Computed values

Q: What does DFT (r2SCAN) give for a Si substitutional on Ga complexed with a Zn substitutional on Ga in CuAu-I ordered In0.5Ga0.5As (In and Ga in alternate (001) planes (the real alloy is mostly random), charge 0)?
A: The 2-atom average of the Ga net atomic charge (Bader) at 4.6 Å from the defect center is 0.68 e, the 2-atom average of the In net atomic charge (Bader) at 5.5 Å from the defect center is 0.70 e and the Ga Bader charge (one atom, 6.2 Å from the defect center) is 0.68 e.

Q: What does DFT (r2SCAN) give for a Ni interstitial defect in alpha-gallium mononitride (charge 0)?
A: The Ga Bader charge (one atom, 3.8 Å from the defect center) is 1.62 e.

Task: estimate the r2SCAN on r2SCAN+rVV10 geometries result for a surface Ga atom (bonded to 3 O, and to I of the adsorbate; 0.1 Å below the adsorbate-free surface's top heavy atom; one of 2 alike) beside reacted SiH2I2 (split into SiH2 (on O) and 2 × I (on Ga)) on bare β-Ga2O3(010) (coverage 0.73 per nm²) (remark: the surface is metastable, as it has a lower form; other products may be lower).
Answer: net Bader charge of the gallium atom in the ground state 1.74 e, final-state partial charge on Ga from Bader analysis, including the charge of the core hole 2.01 e and initial-state Ga 2p3/2 CLS range over like atoms (max − min) 0.33 eV

Q: What does DFT (r2SCAN) give for a single interstitial Ga atom in a-TiSi (relaxed from the largest voids, mean over sites) (remark: a learned potential made the glass)?
A: The Bader charge of Ga at its equilibrium site is -0.53 e, the V_Bader(Ga) at the energy minimum is 16.7 Å3, the μ(Ga) at the equilibrium site is 0 μB and the d_min(Ga–X) at rest, X = any neighbouring atom is 2.38 Å.

Task: estimate the DFT (r2SCAN) result for an extra Ga atom in amorphous La2O3 (charge +3, mean over cells) (remark: a learned potential made the glass).
Answer: Bader charge of Ga at the migration saddle point 1.78 e, total magnetic moment at the transition state of migration 0.0 μB, nearest-neighbor distance of Ga at the transition state of migration 1.79 Å and deformation energy of the glass at the diffusion transition state 6.63 eV

Q: What does DFT (r2SCAN) give for a Ga interstitial defect in niobium(III) nitride (P-6m2, hexagonal)?
A: The Bader charge on Ga is 0.37 e, the μ(Ga) is 0 μB, the relaxation volume is 17.5 Å3, the nearest Ga–N separation is 1.87 Å and the nearest Ga–Nb separation is 2.39 Å.

Q: What does DFT (r2SCAN) give for a F substitutional on C complexed with a Ga substitutional on Si in 4H-carborundum (4H polytype, charge 0, on the Si site with 4 C at 1.89 to 1.90 Å and the C site with 4 Si at 1.89 Å, atom: Ga with 3 C at 1.94 to 1.95 Å and 1 F at 2.07 Å, part of the defect)?
A: The net Bader charge on Ga in the ground state is 1.30 e.

Task: estimate the DFT (r2SCAN) result for Ga on Mg's site next to Ga on Mg's site in MgO (Fm-3m) (charge 0, atom: Ga with 6 O at 2.23 to 2.39 Å, part of the defect).
Answer: net Bader charge on Ga in the ground state 0.75 e